*MoOCl4 → *MoCl4 + *O on CO*-precovered Mo(110), 5.3 CO* nm⁻², A = 1.12 nm² by rev-vdW-DF2 (remark: the saddle has no imaginary mode on a rigid slab; the layer rearranges into a higher form than its reference, and a lower one may exist; further bonds break past the saddle) → Mo-O separation at the saddle point for the dissociating bond 2.69 Å, net atomic Bader charges summed over the adsorbate in the transition state -2.06 e, ZPE correction to the forward barrier 0.00 eV
elementary step *MoOI → *MoI + *O on tetragonal-phase MoSi2(110) with mixed Mo/Si termination by rev-vdW-DF2 (remark: the saddle has no imaginary mode on a rigid slab) → Mo-O separation at the saddle point for the dissociating bond 2.74 Å, net atomic Bader charges summed over the adsorbate in the transition state -1.64 e, ZPE correction to the forward barrier -0.02 eV